Computed values

formula	symmetry	case	theory	remark	substitution energy [eV]
GeSi$_{2}$N$_{4}$	P2$_{1}$/m	O$_\text{N}$ (site 3 of 4), 1 out of 16	WC	doubtful: it includes the strain energy of another functional's geometry	0.10
LaAu	Cmcm	Zr$_\text{La}$, 1 out of 12	DFT (PBEsol)	-	1.03
MoTaS2Se2	P-6m2	I substituting for S, 1 in 8	r2SCAN+rVV10	doubtful: it includes the strain energy of another functional's geometry	0.49
BaSi$_{6}$N$_{8}$O	Cm	Ga$_\text{Si}$ (next to 3 N and 1 O), 1 out of 12	DFT (PBEsol)	doubtful: it relaxed to a cell whose proportions differ from the given one's by over 8%	4.01
La2CuSi3	P-6m2	Sr substituting for La, 1 in 8	DFT (PBEsol)	-	1.12
rocksalt common salt	Fm$\bar{3}$m	Br$_\text{Cl}$, 1 out of 16	PBE+D3	doubtful: it includes the strain energy of another functional's geometry	0.39
ordered AlP$_{0.5}$As$_{0.5}$	P$\bar{3}$m1	Sn$_\text{Al}$ (site 2 of 5), 1 out of 24	DFT (PBE)	-	1.37
ordered In$_{0.5}$Al$_{0.5}$As$_{0.5}$Sb$_{0.5}$	R3m	P$_\text{As}$, 1 out of 7	DFT (PBEsol)	-	0.05
CSi$_{3}$	Pm	Al$_\text{Si}$ (site 9 of 9), 1 out of 18	DFT (LDA)	doubtful: it includes the strain energy of another functional's geometry	-0.59
Sc2InAl3N6	P31m	Ge substituting for N (next to 3 Al and 1 In), 1 in 18	DFT (PBE)	doubtful: it includes the strain energy of another functional's geometry	4.43
YSc4GaN6	P2/m	C substituting for N (site 2 of 4), 1 in 12	DFT (LDA)	doubtful: it includes the strain energy of another functional's geometry	4.82
GeSi$_{3}$C$_{3}$Sn	P3m1	In$_\text{Si}$ (next to 3 C), 1 out of 12	DFT (PBEsol)	doubtful	-0.08
diamond cubic elemental silicon	Fd$\bar{3}$m	Al$_\text{Si}$, 1 out of 54	DFT (PBEsol)	doubtful: it includes the strain energy of another functional's geometry	0.99
Mg2GeSiO6	R3	Bi substituting for Mg (site 2 of 2), 1 in 8	DFT (PBEsol)	-	8.27
C54 titanium disilicide	-	W$_\text{Ti}$, 1 out of 12	PET-OMat-S (machine-learned potential)	-	0.49
CaF2-type cobalt disilicide	-	Cu$_\text{Co}$, 1 out of 8	MACE-MPA-0 (machine-learned potential)	-	2.06
CuPt-ordered Ga$_{0.5}$Al$_{0.5}$As	-	Si$_\text{Ga}$, 1 out of 7	SevenNet-l3i5 (machine-learned potential)	-	0.84
Sc$_{5}$InN$_{6}$	Cmmm	Ge$_\text{N}$ (site 3 of 4), 1 out of 12	DFT (PBE)	-	5.85
LiBGeO4	I-4	Mg substituting for Li, under -1.2% of biaxial strain in the (001) plane, 1 in 8	DFT (r2SCAN)	-	2.13
NbSiC$_{2}$	P6$_{3}$mc	Ga$_\text{Si}$, 1 out of 8	DFT (PBEsol)	-	0.91
NaLiNb2O6	R3	Ta substituting for Nb (site 2 of 2), 1 in 8	AM05	doubtful: it includes the strain energy of another functional's geometry	-0.67
ordered Mg$_{0.5}$Cd$_{0.5}$S$_{0.5}$Se$_{0.5}$	P3m1	Al$_\text{Mg}$, 1 out of 9	DFT (r2SCAN)	doubtful: it includes the strain energy of another functional's geometry	2.16
MgRh$_{6}$As$_{4}$	P$\bar{6}$m2	Ni$_\text{Rh}$ (4-fold site), 1 out of 18	DFT (r2SCAN)	-	0.50
W3MoS2Se6	P3m1	As substituting for S (next to 3 Mo), 1 in 6	MACE-MPA-0 (machine-learned potential)	doubtful: it includes the strain energy of another functional's geometry	1.55
Ca2GeO4	P21/c	Cl substituting for O (site 2 of 4), 1 in 16	SevenNet-l3i5 (machine-learned potential)	-	3.06
SnS$_{2}$ (stannic sulfide)	-	Br$_\text{S}$ in a sheet, 1 out of 24	MACE-MPA-0 (machine-learned potential)	-	-0.45
ordered PbS$_{0.75}$Se$_{0.25}$	Pmmm	Sb$_\text{Se}$, 1 out of 4	SevenNet-l3i5 (machine-learned potential)	-	1.48
cubic perovskite CaNiH$_{3}$	-	Sr$_\text{Ca}$, 1 out of 8	DFT (PBEsol)	-	0.44
Ag$_{2}$O (disilver oxide)	P4$_{2}$/nnm	As$_\text{O}$, biaxial ε$_{∥}$ = -1.6% on (001), doping level 1/8	DFT (PBE)	-	1.52
zinc-blende GaAs	F-43m	Hg substituting for Ga, 1 in 16	PBE+D3	doubtful: it includes the strain energy of another functional's geometry	1.37
tellurium-I	-	I$_\text{Te}$, 1 out of 27	SevenNet-0 (machine-learned potential)	doubtful: it includes the strain energy of another functional's geometry	-0.08
ordered Hg$_{0.5}$Zn$_{0.5}$S	P3m1	P$_\text{S}$ (site 1 of 6), 1 out of 18	DFT (r2SCAN)	-	1.65